Simulation summary

GGA-PBEsol gives Ba7 Bi2 Ga1 O2 [I4/mmm] a formation energy from the elements of -1.38 eV atom⁻¹.

AM05 predicts that CaHf2Pt3 [P4/mmm] (remark: doubtful: it includes the strain energy of another functional's geometry) has a formation energy from the elements of -0.95 eV atom⁻¹.

TM gives LiVPtHg [F-43m] a formation energy from the elements of -0.11 eV atom⁻¹.

r²SCAN predicts that Ag2 Cu1 Fr3 Sb2 [C2/m] has a formation energy from the elements of -0.34 eV atom⁻¹.

MACE-MPA-0 (machine-learned potential) predicts that Ga2AlAs3 [Cm] has a formation energy from the elements of -0.40 eV atom⁻¹.

N12 gives In6 Ir1 O12 [R-3] a formation energy from the elements of -1.32 eV atom⁻¹.

SCAN gives wurtzite indium(III) antimonide a formation energy from the elements of -0.17 eV atom⁻¹. Experiment gives InSb (cubic, F-43m) a formation enthalpy of -30.5 kJ/mol, or -0.158 eV/atom (298 K).

GGA-PBEsol predicts that Ge1 Si10 Sn1 [P3m1] has a formation energy from the elements of 0.06 eV atom⁻¹.